First-principles data

monoclinic In2GaAsPSb (No. 8), [100]–[010] shear strain: +2.25% by PET-MAD-S 1.6 (machine-learned potential) -> strain energy 0.912 meV/atom, shear stress 0.486 GPa
orthorhombic ordered Si0.5Ge0.25Sn0.25 (No. 42), under uniaxial strain of +1% in the [001] direction by r2SCAN -> strain energy 0.694 meV/atom, uniaxial stress σ (positive in tension) 0.927 GPa